Calculated properties

## interstitially incorporated Bi in amorphous Ru50Ti50, initially placed in the largest voids and relaxed, averaged over sites
r²SCAN results
remark: this method missed its lab check; a learned potential made the glass; other atoms move most in some hops; single hops understate the barrier to diffusion
activation energy of the lowest-barrier elementary jump: 0.78 eV

## reaction Ni(EtCp)2(g) + 14 H2O2(g) → Ni(s) + 14 CO2(g) + 23 H2(g)
r²SCAN+rVV10//rev-vdW-DF2 results
remark: this method missed its lab check, putting depositions too far uphill
electronic energy change of the reaction, ΔE: -34.90 eV
ΔG at 200 °C with each gas at 1 bar: -51.40 eV
ΔG at 300 °C with each gas at 1 bar: -53.94 eV
ΔG at 400 °C with each gas at 1 bar: -56.50 eV

## amorphous Ga2O3, 13 O atoms (those within 4 Å of the defect) at an O vacancy (charge 0; the missing O was bonded to 2 Ga; nearest metals Ga at 1.4 Å, Ga at 1.6 Å, Ga at 2.7 Å, Ga at 3.6 Å and Ga at 3.6 Å)
r²SCAN results
remark: not checked against measurements; a learned potential made the glass
average defect-induced change in the initial-state O 1s binding energy of the same atoms: -0.02 eV

## α-cristobalite SiO2(101) slab bearing 4.9 single silanols (≡Si-OH) per square nanometer of surface, band of the Hf-N stretch of N bonded to two C and Hf (mixed with the rock of CH3 bonded to N; 2 modes per cell) at the reacting site after the step Hf-O-H* + Hf(NMe2)4 → Hf-O-Hf(NMe2)3* + HNMe2 (earlier: HfCl4 binds at O-H and loses Cl as HCl, then H2O replaces the grafted group's Cl with OH, releasing HCl (three times)), slab model with a cell area of 1.6 nm²
rev-vdW-DF2 results
remark: such values missed their lab check in r2SCAN+rVV10; the product may have lower forms
intensity-weighted band centre (harmonic): 524 cm^-1

## aminated monoclinic HfO2(001), with 3.8 bridging NH2 and 3.8 bridging OH per nm², surface Hf atom (bonded to 5 O and N, and to O of the adsorbate; 1.2 Å below the adsorbate-free surface's top heavy atom) beside intact adsorbed acetylacetone (enol), coverage 0.95 per nm²
r²SCAN on r²SCAN+rVV10 geometries results
remark: the surface is metastable, as it has a lower form; at best metastable, as a reacted form is lower
ground-state Bader charge of Hf: 2.62 e
net Bader charge of the core-ionized hafnium atom, core-hole charge included: 2.76 e

## TiSi (Pnma), Ir migration by the vacancy mechanism, on Si's site, paired with a vacancy of Si, axes b < c < a, rich limits set by the pure elements or spontaneous vacancies, ignoring other compounds
PBEsol on r²SCAN geometries results
remark: the same calculation in r2SCAN missed its lab check; an upper bound; diffusion in real samples may be far faster
activation energy of diffusion with equilibrium vacancies, Ti-rich: 3.61 eV
activation energy of diffusion with equilibrium vacancies, Si-rich: 5.32 eV

## HCHO* → HCO* + H* on η2-CuAl(001) (Al/Cu-terminated, axis convention b < c < a)
rev-vdW-DF2 results
remark: not checked against measurements
reaction energy for separately adsorbed reactants and products: 0.70 eV

## a single Ni adatom on Ag(111) under 3% of biaxial compression
RPBE results
remark: not checked against measurements
adatom migration barrier for hopping in the most favourable direction: 0.034 eV